| Formula | Space group | System | Method | Remark | l = 1 component of the spin population in the atom's PAW sphere [electrons] |
|---|---|---|---|---|---|
| beta-Ga2O3 | C2/m | Br on O's site, charge +2, spin 1/2, on the O site with 3 Ga at a mean 1.91 Å, about C1 symmetry, nucleus: O with 3 Ga at 1.85 to 1.92 Å, 2.82 Å from the atom with the most spin | HSE06 | this charge is never the stable one | 0.024 |
| 2H-aluminum nitride | - | Fe_Al, charge -1, spin 2, about Cs symmetry, nucleus: N with 3 Al at 1.84 Å and 1 Fe at 2.08 Å, 2.08 Å from the atom with the most spin | HSE06 | - | 0.024 |
| wurtzite gallium nitride | P6₃mc, hexagonal | Au_Ga, charge -1, spin 1/2, about C3v symmetry, nucleus: N with 4 Ga at 1.96 Å, 3.2 Å from the atom with the most spin | HSE06 | - | 0.009 |
| monoclinic zirconia | P2₁/c, monoclinic | Ca_Zr–N_O center, charge +2, spin 1/2, on the O site with 3 Zr at a mean 2.09 Å, about C1 symmetry, nucleus: N with 2 O at 1.33 to 1.37 Å, 2 Zr at 2.48 to 2.58 Å and 1 Ca at 2.94 Å, part of the defect and with the most spin | HSE06 | - | 0.473 |